| Compound | Symmetry | System | Method | Remark | Result |
|---|---|---|---|---|---|
| the aqueous cleavage of the In-P bond of In(OH)2(H2O)-PH2 (a cluster model of InP) by OH⁻ | - | 4 further explicit waters, etchant at 1 mol/L, hydrolysis | ωB97M-V/SMD//B3LYP-D4 | this method missed its lab check; includes the metal's uptake of water; the metal may hold too few waters | Gibbs free energy of the reactant complex relative to the separated reactants at 25 °C -39.6 kJ mol⁻¹; G_rel(TS1), separated-reactant reference, In–P cleavage, 25 °C 60.5 kJ mol⁻¹; ΔG(INT) vs. separated reactants, bond cleaved and no new non-water ligand on the metal, 25 °C 50.3 kJ mol⁻¹; relative Gibbs energy of TS2 (hydrogen transfer, 25 °C, separated reactants as zero) 57.7 kJ mol⁻¹; ΔG of the product complex vs. separated reactants (25 °C) -11.1 kJ mol⁻¹ |
| bilayer of BiTeCl (Te-Bi-Cl from the bottom) in AbC BcA stacking | - | atomic planes listed from the bottom, A/B/C for anions and a/b/c for cations | LDA | not checked against measurements | relative energy with respect to AbC AbC stacking 6.29 meV per unit cell; d_int (distance between the layers' facing atomic planes) 2.869 Å; potential step (top vacuum minus bottom vacuum) -1636.1 mV; interlayer shear mode frequency in the rigid-layer approximation 13.5 cm^-1; out-of-plane rigid-layer mode frequency 25.0 cm^-1 |
| m-hafnium(IV) oxide | - | Sn substituting for Hf adjacent to N at an interstitial site, charge +2, spin 1/2, about C1 symmetry, nucleus: Sn with 6 O at 2.03 to 2.29 Å, part of the defect, 3.3 Å from the atom with the most spin | DD-PBE0 on HSE06 geometries | the isotropic part lacks core polarization | isotropic ¹¹⁹Sn hyperfine coupling constant A_iso -45.1 MHz; ¹¹⁹Sn dipolar hyperfine coupling T (A∥ = a_iso + 2T) -5.05 MHz |
| amorphous InGaO_x (In/Ga = 2/1) | - | O atom (bonded to 2 In and 1 Ga; 3.85 Å from the defect) at interstitial H (charge -1; as a hydroxyl; nearest metals Ga at 2.4 Å, In at 2.5 Å, In at 2.7 Å, In at 2.9 Å and In at 3.0 Å) | r2SCAN | not checked against measurements; a learned potential made the glass; the structure isn't a minimum in HSE06; it may ionize in a larger cell; metals trap two of the electrons, and in HSE06 such forms are almost never as stable as charge +1; without the cell's charged background, about 0.2 eV higher per unit of positive charge; with the core hole its sign may differ | initial-state contribution to the O 1s binding energy shift from the average over O atoms in the defect-free film -0.07 eV; initial-state oxygen 1s core-electron binding energy minus that of the same atom without the defect -0.04 eV |
| gaseous TaF5(C2H4) | - | name: (ethylene)pentafluorotantalum | binary-encounter-Bethe (BEB) theory on G0W0 levels//ωB97X-D3(BJ) | not checked against measurements | σ_ion (total, electron impact, 200 eV) 12.9 Å²; σ_ion (total, electron impact, 500 eV) 8.32 Å²; σ_ion (total, electron impact, 1000 eV) 5.25 Å² |
| bond-breaking step that turns adsorbed CHC(O)CHCC into adsorbed CHCCHCC plus oxygen adatom on Al/Ru-terminated RuAl(110) | - | - | optB88-vdW//rev-vdW-DF2 | the same calculation in rev-vdW-DF2 missed its lab check | forward barrier E_a,fwd, referenced to the adsorbed reactant 0.67 eV |
| Si(100)-(2×1) fully terminated by H–Si–Si–NH2 dimers, all oriented the same way along the row | - | reaction N-H* + Ti(NMe2)4 → N-Ti(NMe2)3* + HNMe2 (first ligand exchange), calculated in a cell of 1.18 square nanometers | r2SCAN+rVV10 | - | change in outward electric dipole moment per cell on forming the activated complex from the unreacted surface 0.29 e Å; q_Hirshfeld(reacting H) at the TS 0.04 e; q_Hirshfeld(reacting Ti) at the TS 0.87 e; net change over the step in the simulation cell's out-of-plane dipole (positive outwards, initial surface to final surface, any gas-phase product removed) 0.33 e Å |
| conversion of adsorbed H2O to adsorbed OH plus adsorbed hydrogen on Ru(0001) covered beforehand by 1.3 DMBD per nm² | - | 1.59 nm² cell, dmbd: 2,3-dimethylbutadiene | rev-vdW-DF2 | not checked against measurements | ΔE_rxn (species adsorbed separately) -0.46 eV |
| gaseous Ge(OH)(acac) | - | name: (acetylacetonato)(hydroxo)germanium | G0W0@ωB97X-D3(BJ)//ωB97X-D3(BJ) | - | binding energy of the occupied level numbered 7 from the HOMO, degenerate sets counted once 13.3 eV; binding energy of the occupied level numbered 8 from the HOMO, degenerate sets counted once 14.0 eV; binding energy of the occupied level numbered 9 from the HOMO, degenerate sets counted once 14.6 eV; binding energy of the occupied level numbered 10 from the HOMO, degenerate sets counted once 14.8 eV; binding energy of the occupied level numbered 11 from the HOMO, degenerate sets counted once 15.3 eV; binding energy of the occupied level numbered 12 from the HOMO, degenerate sets counted once 16.2 eV |
| MgO | Fm-3m | C on O's site next to a vacancy of O, in the lowest form on its migration path | HSE06 | a rival form or path lies close; not checked against measurements | lowest principal value of the defect elastic dipole, q = -2, Fermi energy at the valence-band maximum (expansion positive) 17.1 eV; intermediate principal value of the elastic dipole tensor (positive = expansive) for charge state -2, Fermi level at the VBM 18.7 eV; maximum eigenvalue of the elastic dipole tensor P_ij for q = -2 and E_F = E_VBM (positive = expansive) 19.0 eV |
| bare Nb(110) | - | ordered monolayer of the amine C8H19N (R-NH2 → RNH2*, R = octyl), 3.72 molecules per nm², 2 per cell | optB88-vdW on rev-vdW-DF2 geometries | not checked against measurements; noisy by about 0.05 eV | bare-substrate work function 4.70 eV |
| O_i near the SiO2/4H-SiC interface on the polar c-plane faces | - | 0.6 Å into the amorphous SiO2 from interface 2, the C face, (000-1), of 4H-SiC against SiO2, bonded to 1 C + 2 Si at charge +2, bonded to 2 Si at charge -2 | TASK | one site in one model; the same calculation in HSE06 missed its lab check | E(0/-2) − E_V in terms of the 4H-SiC valence band edge 2.44 eV |
| HfZrO4 | Pc | Fe on Hf's site, net spin 4 μB at charge +2 and 5 μB at charge +1, in a metastable form at charge +1 | HSE06 | the same atoms are lower as another defect; a lower electronic state was found; such values missed their lab check | Franck–Condon energy E_FC in final charge state +2, from the ground-state geometry of initial charge state +1 0.99 eV; S (q = +2, from the q = +1 geometry) 25; effective phonon energy at charge +2, +2/+1 configuration coordinate 33 meV; Franck–Condon energy E_FC in final charge state +1, from the ground-state geometry of initial charge state +2 1.28 eV; S (q = +1, from the q = +2 geometry) 37; effective phonon energy at charge +1, +2/+1 configuration coordinate 30 meV |
| bilayer of GaSe-type Ga2SeTe (Te-Ga-Ga-Se from the bottom) on ZrSe2 midway between AbC AccA and AbC BaaB stacking | - | stacking listed bottom to top, anions in uppercase, layers strained to a common in-plane lattice constant | HSE06-D3(BJ) on r2SCAN+rVV10 geometries | not checked against measurements | potential step (top vacuum minus bottom vacuum) -262.6 mV |
| Ga dangling bond (backed by three N) with added SH near the interface of Al2O3 on Al0.25Ga0.75N(0001) | - | 0.8 Å into the Al0.25Ga0.75N from its (0001) gallium-face interface with Al2O3 (interface 1) | r2SCAN | one site in one model; the site was built around H, so may be tight; a lower structure may be missing; the passivant also bonds to other atoms; the passivant doesn't stay bonded at the defect; the defect moves or rebonds away from this site; a nearby site is lower; a lower state of another sort isn't counted; its depth differs with its charge; not checked against measurements | binding energy with respect to a gas-phase SH radical, positive when bound, with charge q = +1 before and after -0.02 eV |
| silver at a Σ19 [1-10](116) symmetrical tilt grain boundary in body-centered cubic molybdenum | - | dopant on Mo site, 1.63 dopant atoms/nm² | r2SCAN | - | shortest Ag–Mo interatomic distance 2.74 Å; Bader partial charge on the Ag solute -0.38 e; GB expansion along the plane normal, referenced to the clean GB 0.02 Å |
| Si0.5Ge0.5(100)(2×1) surface with one hydrogen atom bonded to each end of every dimer | - | F atom (in F3S; bonded to S; F-S 1.59 Å) of reacted SF4 (split into F3S (on Ge) and F (on Si)), adsorbed at a surface density of 0.82 × 10¹⁴ per cm² | r2SCAN ΔSCF on r2SCAN+rVV10 geometries | not checked against measurements; one random arrangement of the alloy; other products may be lower; less sure, as electrons probably drifted into a level that the hole pulls down | F 1s core-level shift vs. the mean of the 4 F atoms bonded to S in gas-phase SF4 -2.90 eV; core-hole screening (final-state) term of the F 1s shift relative to F bonded to S in gaseous SF4, a 4-atom average -2.29 eV |
| In-Ga-Zn oxide (amorphous, 10:1:1 metal atomic ratio) | - | O atom (bonded to 3 In and 1 Zn; to 3 In without the defect; 3.62 Å from the defect) at interstitial H (charge -1; as a hydroxyl; nearest metals Ga at 2.7 Å, Zn at 2.7 Å, In at 2.8 Å, In at 3.0 Å and In at 3.2 Å) | r2SCAN | such values missed their lab check; a learned potential made the glass; it may ionize in a larger cell; metals trap two of the electrons, and in HSE06 such forms are almost never as stable as charge +1; includes a lasting rearrangement of the glass | ¹⁷O C_Q 1.58 MHz; quadrupole asymmetry parameter η 0.43 |
| bare Pt(111) | - | ordered monolayer of the alcohol C8H18O (R-OH → RO* + ½ H2, R = octyl), 4.28 molecules per nm², 2 per cell | rev-vdW-DF2 | this kind of calculation missed its lab check | height of the monolayer's topmost atom above that of the uncoated surface, excluding hydrogen atoms 9.5 Å |
| amorphous In-Ga-Zn oxide (In:Ga:Zn = 3:2:1) | - | H atom (of a hydroxyl; nearest O at 0.973 and 2.31 Å; its O has Ga at 2.10 Å (which has 5 O), In at 2.14 Å (5 O), In at 2.33 Å (6 O)) at interstitial H (charge -1; as a hydroxyl; nearest metals Ga at 2.6 Å, In at 2.7 Å, In at 2.8 Å, In at 3.0 Å and In at 3.4 Å) | r2SCAN | such values missed their lab check, which had only other elements; a learned potential made the glass; it may ionize in a larger cell; metals trap two of the electrons, and in HSE06 such forms are almost never as stable as charge +1 | C_Q(²H) 0.274 MHz; quadrupole asymmetry parameter η 0.03 |
| amorphous In-Ga-Zn oxide (In:Ga:Zn = 5:1:6) | - | O atom (neighbours Zn at 1.97 Å (which has 4 O), In at 2.20 Å (3 O), In at 2.23 Å (6 O), In at 2.41 Å (6 O); 2.62 Å from the defect) at an O vacancy (charge 0; the missing O was bonded to 1 In and 2 Zn; nearest metals In at 1.3 Å, Zn at 1.7 Å, Zn at 2.7 Å, Zn at 2.8 Å and Zn at 3.2 Å) | r2SCAN with half a core hole | such values missed their lab check; a learned potential made the glass; includes a lasting rearrangement of the glass | O K-edge absorption onset shift relative to the same atom without the defect -0.01 eV; O K-edge absorption centroid shift relative to the same atom without the defect -0.32 eV |
| zinc-blende cadmium(II) telluride | F-43m | I substituting for Te adjacent to the Cd vacancy, charge -1, atom: Cd with 3 Te at 2.81 to 2.82 Å and 1 I at 2.98 Å, 3.0 Å from the defect | HSE06 ΔSCF on r2SCAN geometries | such values missed their lab check, which had only other elements | ΔE_B(Cd 3d) relative to the perfect crystal 0.03 eV |
| romarchite (tin(II) oxide) | - | K substituting for Sn adjacent to H at an interstitial site, charge 0, atom: O with 3 Sn at 2.14 to 2.16 Å and 1 K at 2.60 Å, 2.6 Å from the defect | PBEsol ΔSCF on r2SCAN geometries | such values missed their lab check | ΔE_B(O 1s) relative to the perfect crystal -0.37 eV |
| a-InGaZnO4 | - | reaction Ga-O + HBr → Ga-Br + H-O of one molecule with one Ga-O bond, final state for a typical Ga–O bond (1.84 Å), Ga coordinated by 4 O, leaving O coordinated by 2 Ga and 1 Zn, angles to the bond 115° and 122° | r2SCAN+rVV10 | a learned potential made the glass; other bonds change too; the molecule splits at another bond first; the attacked bond doesn't fully break | Ga–O distance (attacked atom to leaving atom) 2.00 Å; distance between the attacked Ga and the Br of the molecule 2.87 Å; distance d(Br–H) between the molecule's Br and the H being transferred 2.66 Å; distance between the leaving O and the transferred H 1.09 Å |
| wurtzite zinc monoxide | - | N substituting for O adjacent to H at an interstitial site, overall spin moment 1 μB when the defect charge is +1, 0 μB when it is 0, metastable arrangement when it is +1 | HSE06 | such energies were too low in their lab check | vertical photoluminescence energy for electron capture at charge +1 1.33 eV; optical ionization energy (vertical) for hole detrapping from charge +1 1.21 eV |
| Si2H6 adsorbed on I-precovered (5.9 nm⁻²) Si-terminated Mo3Si(110) | - | 1.35 nm² of surface per periodic cell | RPBE//rev-vdW-DF2 | the same calculation in rev-vdW-DF2 missed its lab check on clean surfaces; it may split as it lands | energy of adsorption (negative = exothermic) 0.15 eV |
| clean TiN(100) surface | - | F atom (bonded to C, and to Ti of the surface) of intact adsorbed CH3F, adsorbed at a surface density of 0.86 × 10¹⁴ per cm² | RPBE ΔSCF on r2SCAN+rVV10 geometries | its lab check passed, but had no case like this | F 1s binding energy (referenced to the Fermi level, calibrated to one measured line) 687.79 eV |
| MgO/ZnO superlattice (rock salt, (111) orientation) | - | alternating 2 and 1 cation layers, zero stress, space group P-3m1, pseudocubic axes with a ≤ b ≤ c | PBEsol on r2SCAN+rVV10 geometries | this method missed its lab check | aa component of the electronic dielectric tensor 3.70; high-frequency dielectric constant along b 3.70; ε_∞ along c 3.70 |
| (0001) face of beta-Si3N4 carrying 6.0 NH2 sites and 6.0 NH sites per nm² | - | band of the symmetric Si-N stretch of NH bonded to two Si (mixed with the motion of the slab's own bonds; bend of SiH bonded to two Cl and N; one mode per cell) at the reacting site after the step N-H* + SiHCl3 → N-SiHCl2* + HCl, cell covering 1.5 square nanometres | PBEsol | such values missed their lab check in r2SCAN+rVV10; the product may have lower forms; less sure, as it couples to atoms that were held | ν̃_harm 747 cm^-1 |
| single osmium atom on the (111) face of rhodium | - | - | transition-state theory on RPBE with PBEsol's prefactor | the same calculation in r2SCAN+rVV10 missed its lab check on barriers; functionals disagree on its spin | single-path hopping rate in the most favorable direction at 25 °C 3.4e+07 s⁻¹; single-path hopping rate in the most favorable direction at 100 °C 3.4e+08 s⁻¹; single-path hopping rate in the most favorable direction at 250 °C 4.6e+09 s⁻¹; single-path hopping rate in the most favorable direction at 400 °C 2e+10 s⁻¹ |
| α-cristobalite SiO2(101) with 4.9 single silanols per nm² | - | band of the O-H stretch of hydrogen-bonded OH bonded to Si (mixed with the O-H stretch of weakly hydrogen-bonded OH bonded to Hf and Si; one mode per cell) at the reacting site after the step O-HfCl3* + Me2NNH2 → O-HfCl2(NHNMe2)* + HCl (earlier: HfCl4 binds at O-H and loses Cl as HCl), 1.6 nm² cell | rev-vdW-DF2 | the product may have lower forms | average interatomic distance in the bonds that stretch 0.981 Å |
| Si on Ga's site with added H near the interface of Si3N4 on the polar faces of GaN | - | 5.9 Å into the GaN from its (0001) gallium-face interface with Si3N4 (interface 1) | r2SCAN | one site in one model; a metastable level in HSE06; the passivant doesn't stay bonded at the defect; the same calculation in HSE06 missed its lab check | (+2/+1) charge transition level above the VBM of GaN 2.16 eV; (+1/0) charge transition level above the VBM of GaN 1.52 eV |